Calculated properties

With DFT (r2SCAN), we obtain for IrZn2Ge (space group P63/mmc) an E_f of -0.28 eV atom⁻¹. With SCAN, we obtain for tetragonal PbMgSe₂ (space group P4/mmm, tetragonal) an average volume per atom of 25.4 Å³/atom. With r2SCAN+D3(BJ), we obtain for monoclinic BiSb₅S₂Te₇ (space group Cm, monoclinic) a computed bandgap of 0.47 eV. With hybrid DFT (HSE06), we obtain for tetragonal ZnTl₂F₄ (space group I4/mmm, tetragonal) (-1% (001) biaxial strain) a unit cell dimension a of 4.108 Å, a unit-cell parameter c of 14.41 Å, a ρ of 7.511 g/cm^3, a mean nearest-neighbor separation of 2.285 Å, a smallest first-neighbour distance of thallium of 2.907 Å and a maximum first-shell Tl–neighbour separation r_max of 3.059 Å. As measured, unstrained ZnTl2F4 (K2NiF4 type, I4/mmm) has a = 4.105, c = 14.1 Å. With DFT (r2SCAN), we obtain for monoclinic Pb₅Mg₂S₅Se₂ (space group Cm, monoclinic) a harmonic average of the effective mass of holes over crystal directions of 0.280 m_0. Calculations on tetragonal ScSi₂ (space group I4₁/amd, tetragonal) with r2SCAN+D3(BJ) yield a DOS near EF (about ±0.2 eV) of 0.373 states/eV per atom. With r2SCAN+rVV10+SOC, we obtain for triclinic C₂₂H₁₂Se₄ (space group P1̄, triclinic) an E_f of 0.09 eV atom⁻¹. Calculations on monoclinic In₆NSb₂PAs₂ (space group Cm, monoclinic) (-1.2% (001) biaxial strain) with DFT (LDA) yield a DOS near EF (about ±0.4 eV) of 0.149 states/eV per atom. Calculations on tetragonal LuLaP₂ (space group P4/mmm, tetragonal) with DFT (r2SCAN) yield an elastic tensor component C33 of 187.8 GPa, an elastic tensor component C44 of 44.95 GPa, a VRH Poisson's ratio of 0.221, a longitudinal acoustic velocity (polycrystalline average) of 4.984 km/s, a polycrystalline shear wave velocity of 2.984 km/s and a Debye temperature from elastic constants of 337.5 K. With DFT (r2SCAN), we obtain for IrSn4 (space group Ccce) (-1% uniaxial strain along [001]) a unit cell dimension a of 6.363 Å, a cell parameter along the b axis of 11.65 Å, a unit-cell parameter c of 6.241 Å, a ρ of 9.581 g/cm^3, a mean nearest-neighbor separation of 2.757 Å and a smallest first-neighbour distance of iridium of 2.757 Å. Calculations on rhombohedral BeNaKGeCl₆ (space group R3, rhombohedral) (+1% (0001) biaxial strain) with DFT (PBEsol) yield a CBM effective mass of 1.20 m_0. Calculations on cubic B₄As₃P (space group P4̄3m, cubic) with DFT (PBEsol) yield a VRH shear modulus G of 135.3 GPa, an E_Hill of 311.0 GPa, an elastic tensor component C11 of 292.2 GPa, an elastic tensor component C12 of 75.62 GPa and an elastic tensor component C44 of 157.0 GPa. Calculations on rhombohedral Hf₅CN₄ (space group R3̄m, rhombohedral) with DFT (r2SCAN) yield a DOS near EF (about ±0.2 eV) of 0.294 states/eV per atom. With DFT (PBEsol), we obtain for orthorhombic Al₄CuNiIr₂ (space group Amm2, orthorhombic) a B0 of 195 GPa. Calculations on tetragonal Bi₂Sc₂TeSe (space group P4mm, tetragonal) (+1% (100) biaxial strain) with DFT (PBEsol) yield an average volume per atom of 25.5 Å³/atom. With DFT (PBEsol), we obtain for monoclinic AuRhBa₄ (space group C2/m, monoclinic) a Debye temperature from elastic constants of 100.6 K. With HSE06+D3, we obtain for triclinic FeAuIBr₃ (space group P1, triclinic) a magnetic moment per atom of 0.00 Bohr magnetons per atom. Calculations on monoclinic PbHgMg₄Se₄Te₂ (space group Cm, monoclinic) (+3% (010) biaxial strain) with hybrid DFT (HSE06) yield a computed Eg (direct) of 1.927 eV, an E(ε) − E(0) of 7.999 meV per atom and an average in-plane normal stress (+ tensile, − compressive) of 1.480 GPa. With DFT (PBEsol), we obtain for Sr2NaAuO4 (space group P4/mmm) (remark: without LO-TO splitting) a highest phonon wavenumber at q = 0 (without LO–TO splitting) of 652 cm-1. With DFT (r2SCAN), we obtain for tetragonal ScBaSiF (space group P4/nmm, tetragonal) an average volume per atom of 25.2 Å³/atom. Calculations on G-phase Al₁₂Mn (-0.75% axial strain in the [111] direction) with PBEsol+DMFT yield a largest lasting magnetic moment of any d shell in the paramagnetic regime of 0.213 μB, an instantaneous d-shell moment (maximum over sites) of 1.944 μB and a quasiparticle mass enhancement factor m*/mb of 1.085. Calculations on hexagonal InFe₃ (space group P6₃/mmc, hexagonal) (parallel spin alignment) with rev-vdW-DF2 yield an average volume per atom of 13.6 Å³/atom. With MS-PBEl, we obtain for Sc5CoGa4 (space group P4/mmm) a magnetic moment per atom of 0.07 Bohr magnetons per atom. With rev-vdW-DF2, we obtain for trigonal Ge₂Sb₂Se₅ (space group P3̄m1, trigonal) (+1% strain along [11̄00], no Poisson relaxation) a computed bandgap of 0.00 eV.